Simulation summary

Task: estimate the r2SCAN result for a neutral vacant Mg site (Va(Mg)) (site 3 of 3) in magnesium zinc oxide Mg5ZnO6 (Cmmm) (periodic cell with 24 atoms).
Answer: mean outward relaxation of the nearest neighbours around the defect 0.125 Å and maximum host-atom displacement 0.227 Å

Q: What does PBE0@PBE give for Mg3ZnS3O (Amm2)?
A: The computed max. energy gap near EF is 3.881 eV and the computed energy separation between the highest filled and lowest empty states is 3.881 eV.